r²SCAN predicts that Cs2LuF5 (space group Imm2) has a density of 5.62 g/cm³ and a cohesive energy of 4.92 eV/atom.
r²SCAN predicts that CsO5SeV (space group P21, #4) has a density of 3.84 g/cm³, an energy above competing phases of -14 meV/atom and a cohesive energy of 4.66 eV/atom.
r²SCAN+rVV10 predicts that Ga2Sb2Te5 (space group R3m, #160) has a density of 5.88 g/cm³, an energy above competing phases of 16 meV/atom and a cohesive energy of 2.93 eV/atom.
r²SCAN+rVV10 gives Cu2O9Y4 (space group I-42m, #121) (nonmagnetic calculation) a density of 5.04 g/cm³ and a cohesive energy of 6.15 eV/atom.
GGA-PBEsol gives CCd2Th3 (space group P4132, #213) a density of 11.07 g/cm³ and a states at Fermi level of 0.74 per eV per atom.
GGA-PBEsol gives BaC3Pd (space group P6/mmm, #191) a density of 5.84 g/cm³ and a states at Fermi level of 0.38 per eV per atom.
r²SCAN predicts that AlN2Ti (space group R-3m, #166) has a density of 4.79 g/cm³, an energy above competing phases of 216 meV/atom, a cohesive energy of 6.03 eV/atom and a states at Fermi level of 0.32 per eV per atom.
GGA-PBEsol predicts that LuRh3 (space group Pm-3m, #221) has a density of 13.06 g/cm³ and a states at Fermi level of 1.06 per eV per atom.
r²SCAN+rVV10 predicts that Hg3Y (space group P63/mmc, #194) has a density of 12.55 g/cm³, an energy above competing phases of -59 meV/atom, a cohesive energy of 2.11 eV/atom and a states at Fermi level of 0.45 per eV per atom.
rev-vdW-DF2 predicts that F6K2MgPd (space group C2/m, #12) has a density of 3.51 g/cm³ and an energy above competing phases of 64 meV/atom.
r²SCAN+rVV10 predicts that RbReO2Cl4 (space group C2) (no spin) has a density of 3.92 g/cm³ and a cohesive energy of 3.93 eV/atom.
r²SCAN predicts that BiLu2O4Zr (space group P4/mmm, #123) has a density of 9.41 g/cm³, a cohesive energy of 6.65 eV/atom and a states at Fermi level of 0.063 per eV per atom.
r²SCAN+rVV10 gives F12IP2Rb3 (space group R-3c, #167) a density of 3.44 g/cm³ and a cohesive energy of 4.11 eV/atom.
r²SCAN predicts that La2Lu5Rh2Ru2 (space group I4/mmm, #139) has a density of 10.40 g/cm³, a cohesive energy of 5.38 eV/atom and a states at Fermi level of 0.656 per eV per atom.
GGA-PBE gives As2Cs2N (space group Fmmm, #69) a density of 3.92 g/cm³, an energy above competing phases of 223 meV/atom and a cohesive energy of 2.68 eV/atom.
r²SCAN predicts that BBrH4In2 (space group R3m, #160) has a density of 3.61 g/cm³, an energy above competing phases of 80 meV/atom and a cohesive energy of 2.87 eV/atom.
r²SCAN predicts that Li3Pb7 (space group P63mc, #186) has a density of 9.10 g/cm³, an energy above competing phases of 52 meV/atom, a cohesive energy of 2.59 eV/atom and a states at Fermi level of 0.45 per eV per atom.
Measurements on CZr (Fm-3m) find a density of 6730 kg/m³ and a cohesive energy of 7.93 eV per atom (NaCl type). r²SCAN predicts that rock-salt CZr (space group Fm-3m, #225) has a density of 6.56 g/cm³, an energy above competing phases of -65 meV/atom, a cohesive energy of 7.65 eV/atom and a states at Fermi level of 0.13 per eV per atom.
r²SCAN gives BCl3H4Li4 (space group Cmc21, #36) a density of 1.44 g/cm³, an energy above competing phases of 8 meV/atom and a cohesive energy of 3.36 eV/atom.
In the lab, BeBr2 (orthorhombic, Ibam) shows a density of 3.465 g/cm³ (298 K). rev-vdW-DF2 predicts that BeBr2 (space group P3m1, #156) has a density of 3.91 g/cm³.
rev-vdW-DF2 predicts that In3SnPS3 (space group P3m1) has a density of 4.53 g/cm³ and an energy above competing phases of 59 meV/atom.
r²SCAN gives Ga2Zn (space group P4/mmm, #123) a density of 6.58 g/cm³, an energy above competing phases of 73 meV/atom, a cohesive energy of 2.31 eV/atom and a states at Fermi level of 0.28 per eV per atom.
r²SCAN predicts that AgNaO4W (space group P21, #4) has a density of 5.88 g/cm³, an energy above competing phases of 53 meV/atom and a cohesive energy of 5.15 eV/atom.
r²SCAN predicts that Ga3Pa (space group Pm-3m, #221) has a density of 9.37 g/cm³, an energy above competing phases of 18 meV/atom, a cohesive energy of 4.11 eV/atom and a states at Fermi level of 1.14 per eV per atom.